DFT results

## free-standing GeO2(001) (α-PbO2-type parent phase, Pbcn, No. 60, thickness of 2 cation layers), indices based on a 4.3 × 5.3 × 4.8 Å unit cell, bare surfaces
r2SCAN on r2SCAN+rVV10 geometries results
remark: not checked against measurements
parent-crystal energy referenced to the bulk P42/mnm rutile phase: 108.8 meV per cation